Calculated properties

| crystal | space group | method | remark | mean atomic volume [Å³ per atom] |
|---|---|---|---|---|
| rhombohedral ZnHfSb<sub>2</sub> | R3m | DFT (PBE) | - | 32.1 |
| trigonal Hf<sub>2</sub>SeS<sub>3</sub> | P-3m1 | r2SCAN+rVV10 | - | 23.2 |
| tetragonal Pb<sub>2</sub>ZrTiO<sub>6</sub> | P4/mmm | SevenNet-0 (machine-learned potential) | - | 13.7 |
| Ga2AlBP4 | Pm | DFT (PBE) | - | 18.3 |
| monoclinic SeS<sub>2</sub> | C2 | revPBE+D3(BJ) | doubtful: it relaxed to a cell whose proportions differ from the given one's by over 8% | 21.7 |
| tetragonal GeSe<sub>2</sub> | I-42d | PET-OMat-S (machine-learned potential) | - | 30.0 |
| monoclinic Mg<sub>4</sub>ZnCdO<sub>6</sub> | Pm | r2SCAN meta-GGA | - | 10.0 |
| orthorhombic W<sub>3</sub>GeSi<sub>5</sub> | Fmm2 | DFT (PBEsol) | - | 13.7 |